Computed values

Crystal	Symmetry	Case	Theory	Remark	Result
TiSiC2	P63mc	-	PET-OMat-S (machine-learned potential)	-	lowest optical phonon at the zone centre (negative if imaginary) 102.4 cm⁻¹
Au2AgZn	No. 123	-	HSE03	-	lowest optical phonon at the zone centre (negative if imaginary) 60.91 cm⁻¹
SnF2Cl2	No. 13	at 4.5 GPa	r2SCAN+D3(BJ)	-	lowest optical phonon at the zone centre (negative if imaginary) 75.65 cm⁻¹
PtPdIn	No. 12	+3.6% shear strain between [010] and [001]	DFT (PBEsol)	-	lowest optical phonon at the zone centre (negative if imaginary) 73.59 cm⁻¹
Ga3SnCN3	Pm	-	r2SCAN+D3(BJ)-ATM	-	lowest optical phonon at the zone centre (negative if imaginary) 113.2 cm⁻¹
Ag2CdSiSe3Te	No. 8	-1.5% biaxial strain in the (100) plane	r2SCAN meta-GGA	-	lowest optical phonon at the zone centre (negative if imaginary) 24.68 cm⁻¹
Pb2Be4S3Se3	No. 156	-	r2SCAN meta-GGA	-	lowest optical phonon at the zone centre (negative if imaginary) -31.66 cm⁻¹
CaBeGe	F-43m	-	PET-OMat-S (machine-learned potential)	-	lowest optical phonon at the zone centre (negative if imaginary) 256.2 cm⁻¹
LiLa2RuO6	No. 12	-	DFT (PBEsol)	not the ground state	lowest optical phonon at the zone centre (negative if imaginary) 81.85 cm⁻¹
BiSbTe2Cl2	No. 6	-	rVV10	-	lowest optical phonon at the zone centre (negative if imaginary) 49.13 cm⁻¹
BSi2As	No. 122	-0.75% biaxial strain in the (001) plane	DFT (PBEsol)	-	lowest optical phonon at the zone centre (negative if imaginary) 142.6 cm⁻¹
MgAg2GeSe4	No. 121	-	HSE06 hybrid DFT	-	lowest optical phonon at the zone centre (negative if imaginary) 41.30 cm⁻¹
Ga2AlAsBi2	No. 156	-	DFT (PBEsol)	metallic, and in good metals electrons carry most of the heat; the lattice part leaves out scattering by electrons, so may be too high	lowest optical phonon at the zone centre (negative if imaginary) 28.38 cm⁻¹; mean lattice thermal conductivity at 300 K 6.198 W/(m K); lattice thermal conductivity across the c axis at 300 K 6.628 W/(m K); lattice thermal conductivity along the c axis at 300 K 5.340 W/(m K); mean lattice thermal conductivity at 300 K with a single isotope of each element 6.226 W/(m K)
K2CdBr2Cl2	No. 12	-2.25% biaxial strain in the (001) plane	DFT-LDA	-	lowest optical phonon at the zone centre (negative if imaginary) 62.33 cm⁻¹
CsRb2Bi	Fm-3m	-	PET-OMat-S (machine-learned potential)	-	lowest optical phonon at the zone centre (negative if imaginary) 26.69 cm⁻¹
Ta2Si3C4Ge	I-4m2	-	DFT (PBEsol)	-	lowest optical phonon at the zone centre (negative if imaginary) 51.90 cm⁻¹